* Ta3Al2C (P4132), (0 0 1) face, 3.5 Å thick film: HSE06 calculated band gap 0.00 eV
* InAl2B2As5 (Cm), (0 1 0) face, 5.6 Å thick film: r²SCAN EA 4.87 eV
* Zr3AlC2 MAX phase, nitrogen-for-carbon substitution, 1/16 substitution: HSE12s density of states N(E) averaged over approximately EF ± 0.4 eV 0.221 states/eV per atom
* CaAg4ZnGa2 (R-3m), (10-10) face, 6.4 Å thick film: HSE06 (remark: doubtful: it includes the strain energy of another functional's geometry) surface formation energy 0.77 J/m2